DFT results

1. distorted form of the adsorbate-free c-TaN(100) surface, O atom (bonded to C, and to Ta of the surface; O-C 1.28 Å, O-surface Ta 2.10 Å; one of 2 alike) of intact adsorbed Mo(CO)6, surface coverage 0.65 nm⁻²: r2SCAN+rVV10 (remark: the thin slab distorts; the surface is metastable, as it has a lower form) height above the topmost non-hydrogen atom of the adsorbate-free surface 1.5 Å
2. wurtzite AlN co-doped with Sr (4.17% of cation sites) and Hf (4.17% of cation sites), stress-free, Al₄₄Sr₂Hf₂N₄₈ SQS supercell, one configuration, monodomain: r²SCAN (remark: not checked against measurements) elastic modulus C11 356 GPa, elastic modulus C12 136 GPa, elastic modulus C13 111 GPa, elastic modulus C33 328 GPa, elastic modulus C44 108 GPa
3. Ag 4-mer on clean Ge(100) reconstructed p(2×2) with buckled dimers, unreacted adsorbed state: GGA-PBEsol (remark: the same calculation in r2SCAN+rVV10 missed its lab check; may include a change of the surface itself; an atom lies within the surface) energy of the heaped or upright form less the flat-lying form 0.57 eV
4. aqueous reaction Si(NHSiH₃)₂F-NHSiH₃ + OH⁻ (Si–N scission, SiN_x cluster model), 3 additional explicit water molecules, 1 M etchant, associative mechanism: DLPNO-CCSD(T)/CBS//B3LYP-D4 plus ωB97M-V/SMD solvation (remark: this method missed its lab check; ωB97M-V's Si-N barriers are far below those from measured etch rates) maximum Gibbs energy rise from the reactants or any minimum to a later transition state at 25 °C 58.0 kJ/mol, base-10 logarithm of the per-bond Eyring rate in s⁻¹ at 25 °C and an etchant concentration of 1 mol L⁻¹ 2.6